Computed values

At the harmonic transition-state theory on RPBE//rev-vdW-DF2 level, the AlHI$_{2}$* → AlI$_{2}$* + H* step on the Al-terminated γ-TiAl(110) slab shows a 200 °C forward rate constant, log10(k/s⁻¹) of 10.9, a 300 °C forward rate constant, log10(k/s⁻¹) of 11.3, a 400 °C forward rate constant, log10(k/s⁻¹) of 11.6, a log10(k$_{rev}$/s⁻¹) at 300 °C, per site at unit coverages of 7.7 and a log10 of the reactive sticking probability at 300 °C of 0.0. According to ωB97M-V//r2SCAN+rVV10 with a CCSD(T) cluster correction, the reaction O-Si(nPr)(OMe)2* + H → O-Si(OMe)2* + C3H8 (ligand's removal by a hydrogen atom; following O-H* + Si(nPr)(OMe)3 → O-Si(nPr)(OMe)2* + MeOH; the grafted Si is bonded to one O of the surface) on silanol-terminated SiO$_{2}$(101) in the α-cristobalite structure, α$_{OH}$ = 4.9 OH/nm² (single silanols only) (1.63 nm² cell) (remark: not checked against measurements) has an E$_{a}$ (relative to the adsorbed state) of 1.51 eV, an apparent activation energy (TS relative to the separated reactants) of 1.50 eV, a reverse activation energy from the adsorbed products of 2.06 eV and an overall reaction barrier, maximum energy rise from any state to a subsequent state, including product desorption of 1.51 eV. At the r2SCAN+rVV10 level, a free-standing (111) film of 5 cation layers cut from polar orthorhombic (Pca21) HfO2 (polar axis c, in-plane lattice relaxed, with areas as cut, bare) (remark: not checked against measurements; includes the effect of the field from its faces' net charge) shows an energy gained by relaxing the in-plane lattice of 10.0 meV per cation. According to harmonic transition-state theory on rev-vdW-DF2, the reaction cyclo[CH2CHCHCHCHCH]* → C6H6* + H* on Ru/Si-terminated CsCl-type RuSi(110) (remark: this method missed its lab check on barriers) has a 200 °C forward rate constant, log10(k/s⁻¹) of 7.3, a 300 °C forward rate constant, log10(k/s⁻¹) of 8.5, a 400 °C forward rate constant, log10(k/s⁻¹) of 9.3 and a log10(k$_{rev}$/s⁻¹) at 300 °C, per site at unit coverages of 6.0. According to HSE06 on r2SCAN geometries, Cu migration by the vacancy mechanism in TiN [Fm-3m] (on Ti's site, paired with a vacancy of Ti) (remark: not checked against measurements; a hybrid on so coarse a k-mesh is unreliable in a metal; activation energies built on it missed their lab check) has an E$_{m}$ (3D) of 2.96 eV. According to harmonic transition-state theory on r2SCAN+rVV10//rev-vdW-DF2, SiCl$_{2}$F$_{2}$* → SiCl$_{2}$F* + F* on the Si-terminated NiSi$_{2}$(111) surface (remark: the same calculation in rev-vdW-DF2 missed its lab check on barriers; DFT didn't follow the whole path) has a 200 °C forward rate constant, log10(k/s⁻¹) of 0.7, a 300 °C forward rate constant, log10(k/s⁻¹) of 2.7, a 400 °C forward rate constant, log10(k/s⁻¹) of 4.1, a log10(k$_{rev}$/s⁻¹) at 300 °C, per site at unit coverages of -4.1 and a log10 of the reactive sticking probability at 300 °C of -10.7. At the PBEsol on r2SCAN geometries level, an extra Ir atom in amorphous TaC (relaxed from the largest voids, mean over sites) (remark: the same calculation in r2SCAN missed its lab check; a learned potential made the glass; the glass settled further at some sites; other atoms move most in some hops; single hops understate the barrier to diffusion) shows a lowest single-hop migration barrier of 2.11 eV and an E$_{sol}$(TS) of the lowest-barrier hop, ref. bulk Ir of 1.01 eV. At the transition-state theory on optB88-vdW//r2SCAN+rVV10 level, tetrakis(dimethylamido)hafnium adsorbed on a full inhibitor layer of trimethylamine (bound by NMe3 → C3H8N* + ½ H2; 3.4 per nm²) on clean (110) facet of W (1.48 nm² cell) (remark: not checked against measurements; with estimated vibrations) shows an Arrhenius E$_{a}$ for molecular desorption at 250 °C of 0.75 eV, a base-10 logarithm of the rate constant for desorption of the intact molecule in s⁻¹ at 150 °C of 10.2, a base-10 logarithm of the rate constant for desorption of the intact molecule in s⁻¹ at 250 °C of 11.9 and a base-10 logarithm of the rate constant for desorption of the intact molecule in s⁻¹ at 350 °C of 13.0. At the r2SCAN+rVV10 level, the reaction HF(g) → F(surface) + 1/2 H2(g) on clean Al(110) surface after uptake of 8.9 F atoms/nm² (0.90 nm² cell) (remark: this method missed its lab check; a rebuilt layer, which a real surface needn't reach) shows a ΔE$_{r}$ averaged over coverage from 0 to this value of -1.97 eV. According to detailed balance with unit sticking on rev-vdW-DF2, Hdmap adsorbed on Cu(111) (Hdmap: 1-dimethylamino-2-propanol) (remark: this method missed its lab check on binding energies) has a log₁₀ of the desorption rate coefficient in s⁻¹ at 200 °C of 9.6, a log₁₀ of the desorption rate coefficient in s⁻¹ at 300 °C of 10.9 and a log₁₀ of the desorption rate coefficient in s⁻¹ at 400 °C of 11.8. According to PBE0-D3(BJ)//ωB97X-D3(BJ), the gas-phase dissociative electron attachment e⁻ + SnH2Me → SnHMe⁻ + H (remark: not checked against measurements) has a thermochemical threshold at 0 K of 1.01 eV. According to r2SCAN+rVV10, (1-ethyl-1,4-cyclohexadiene)(ethylbenzene)ruthenium adsorbed on amorphous Si$_{3}$N$_{4}$ with surface densities of 4.3 NH$_{2}$ and 4.3 NH per nm² (1.16 nm² cell) (remark: crowded by its periodic images; one patch of a glass that a learned potential made; the slab has a lower form) has a closest H···Si contact, H of the molecule to Si of the surface of 2.91 Å and a Bader charge of the adsorbate of -0.02 e.